When orthorhombic ordered W0.5Mo0.5O3 [Imma, #74] is calculated with PBE0@PBE, the calculated minimum vertical band gap is 2.400 eV. We ran optB88-vdW on HfSiN2O [Cc] (remark: doubtful) and found that its hole effective mass (harmonic mean over directions) is 1.797 m0. When trigonal titania [P3_221, #154] (ε_biax = +1.2% in the (11-20) plane) is calculated with DFT (PBEsol), the static dielectric constant κ is 8.3. When unstrained TiO2 (rutile, P42/mnm) is measured, the static permittivity is 104. We ran MACE-MPA-0 (machine-learned potential) on rhombohedral ordered OsGe0.25Si0.75 [R3, #146] (ε_biax = +3% in the (11-20) plane, all other strains zero) and found that its strain energy is 28.16 meV per atom and its average in-plane stress (σxx + σyy)/2 (tensile > 0) is 10.78 GPa. When rhombohedral nickel(II) stannate [R-3, #148] is calculated with DFT (PBEsol), the calculated energy band gap is 0.70 eV. When hcp Cu [P63/mmc] (+2% uniaxial strain along [11-20]) is calculated with GFN1-xTB (tight binding), the lowest zone-center optical phonon frequency (negative if imaginary) is 64.91 cm⁻¹. We ran DFT (PBEsol) on tetragonal Ga2 Mg1 Sc2 [P4/mbm, #127] (ε_biax = +1% in the (001) plane) and found that its mean density of states in a window of roughly ±0.2 eV centred on EF is 0.760 states/eV per atom and its average in-plane stress (σxx + σyy)/2 (tensile > 0) is 0.656 GPa. We ran DFT (PBE) on WMoN2 [P3m1] (+2% biaxial strain in the (0001) plane, other dimensions held) (remark: doubtful) and found that its strain energy is 18.01 meV per atom. We ran WC on rhombohedral cadmium metagermanate [R-3c, #167] (ε_biax = -2% in the (0001) plane) and found that its calculated energy band gap is 1.30 eV. When orthorhombic Ge1 Ir1 Ru1 Si1 [Pmn2_1, #31] is calculated with PET-OMat-S (machine-learned potential), the lowest zone-center optical phonon frequency (negative if imaginary) is 88.90 cm⁻¹. When cubic Ca1 In2 [Fd-3m, #227] is calculated with r2SCAN meta-GGA, the lowest zone-center optical phonon frequency (negative if imaginary) is 39.72 cm⁻¹. When monoclinic Be3 Mg3 S8 Zn2 [C2/m, #12] is calculated with DFT (PBE), the effective mass of electrons is 0.63 m0.